Calculated properties

aluminium chromate (Al2Cr3O12) [Pbcn] by DFT (r2SCAN) → formation energy -2.2 eV per atom
Fr2Au [P-3m1] by r2SCAN+rVV10 → magnetic moment 0.0 μB per atom
Hf2Ta4Rh7Sb7 [P1], (-321) surface plane by DFT (r2SCAN) (remark: may be polar) → surface formation energy 1.8 J m-2
Fe2TaAl [P4/mmm] by hybrid DFT (HSE06) → calculated direct band gap 1.42 eV, calculated Eg (with SOC) 1.04 eV
rock-salt tantalum(IV) carbide [Fm-3m] by DFT (LDA) → bulk elastic modulus 361 GPa [lab value: bulk modulus 330 GPa (298 K, isothermal)]
LaBC7 [Cmcm] by DFT (r2SCAN) → magnetic moment 0.0 μB per atom
NbCo4Zn4 [I4/mmm] by DFT (r2SCAN) → largest atomic magnetic moment 1.66 μ_B, spontaneous magnetization 0.00 T, absolute DOS spin polarization at EF 0.00 %, ferromagnetic stabilization energy relative to the lowest competing magnetic order -13 meV per magnetic atom
Ce2MnN3 [Immm], (110) surface plane by r2SCAN+rVV10 → vacuum work function 2.9 eV
SrCaW2O8 [P-1] by r2SCAN+U ΔSCF, scaled to measurement → predicted lowest Ce³⁺ 4f → 5d excitation energy 3.67 eV
rhombohedral antimony tritelluride by optB88-vdW → magnetic moment 0.0 μB per atom
Mg2ScTaO6 [R3] by hybrid DFT (HSE06) → atomic volume 11 Å³ per atom
Zn2Ti3O8 [Cmc21] by DFT (r2SCAN) → G 67.8 GPa, Young's modulus E 178 GPa